Computed values

| crystal | symmetry | system | method | remark | reduction of the lattice thermal conductivity at 300 K [%] | added thermal resistivity at 300 K [m K/kW] |
|---|---|---|---|---|---|---|
| ZnInGaO4 | R3m | interstitial H (H_i), ordered cell, q = +1, no phonon-electron scattering, n_def = 1e20 cm⁻³, isotropic average | r2SCAN + T-matrix and Boltzmann transport | this method missed its lab check on dopants that give free carriers; the defect's scattering is probably a little low; the real, disordered material conducts heat much less well; probably a little high, from the phonon mesh; rough, as an atom is too loosely held to be harmonic | 24 | 13 |
| hexagonal GaN | - | substitutional Mn on the Ga site (Mn_Ga), defect conc. 1E20/cm3, q = -1, 5 unpaired e⁻, directional avg., excl. free-carrier scattering | HSE06 (partly with r2SCAN force constants) + T-matrix and Boltzmann transport | the same calculation in r2SCAN missed its lab check on dopants that give free carriers; the defect's scattering is probably a little low; leaves out scattering by the defect's spin or reorientation | 25 | 1.4 |
| zinc-blende GeSi | - | substitutional Sn on the Ge site (Sn_Ge), ordered structure, neutral charge state, defect concentration 1×10²⁰ cm⁻³ | HSE06 (partly with r2SCAN force constants) + T-matrix and Boltzmann transport | the same calculation in r2SCAN missed its lab check; the real, disordered material conducts heat much less well | 44 | 5.9 |
| wurtzite AlN | - | substitutional Ti on the Al site (Ti_Al), defects of charge +1 at 1×10²⁰ cm⁻³, no scattering by free electrons or holes, mean over crystal directions | r2SCAN + T-matrix and Boltzmann transport | this method missed its lab check on dopants that give free carriers; the defect's scattering is probably a little low | 34 | 1.5 |
| MgO | Fm-3m | C on O's site, charge +4, C relaxed off the site, like an interstitial beside a vacancy, no free-carrier scattering, 1e20 defects/cm³ | HSE06 (partly with r2SCAN force constants) + T-matrix and Boltzmann transport | the same calculation in r2SCAN missed its lab check on dopants that give free carriers; the defect's scattering is probably a little low | 40 | 12 |
| cubic AlSb | - | interstitial Ni (Ni_i), N_defect = 1E+20 cm-3, zero defect charge | PBEsol (partly with r2SCAN force constants) + T-matrix and Boltzmann transport | the same calculation in r2SCAN missed its lab check | 44 | 19 |
| zinc-blende GaP | F-43m | F on P's site, charge +2, F relaxed off the site, no free-carrier scattering, 1e20 defects/cm³ | HSE06 (partly with r2SCAN force constants) + T-matrix and Boltzmann transport | the same calculation in r2SCAN missed its lab check on dopants that give free carriers; the defect's scattering is probably a little low | 73 | 24 |
| β-SiC | - | substitutional Be on the Si site (Be_Si), q = -1, S = 1/2, n_def = 1 × 10²⁰ cm⁻³, no scattering by free electrons or holes | PBEsol (partly with r2SCAN force constants) + T-matrix and Boltzmann transport | the same calculation in r2SCAN missed its lab check on dopants that give free carriers; the defect's scattering is probably a little low; leaves out scattering by the defect's spin or reorientation; may not be converged in the phonon mesh; from a small supercell, whose images affect the defect strongly; sensitive to a small gap between the defect's levels | 42 | 1.5 |